Calculated properties

α-AlBaF<sub>5</sub> by an optimally tuned hybrid (PBE-based, with a spin-orbit correction) => calculated band gap indirectness (E<sub>dir</sub> − E<sub>g</sub>) from the optimally tuned hybrid 0.00 eV
Lu2HgF8 [Cm] by an optimally tuned hybrid (PBE-based, with a spin-orbit correction) => calculated band gap indirectness (E<sub>dir</sub> − E<sub>g</sub>) from the optimally tuned hybrid 0.15 eV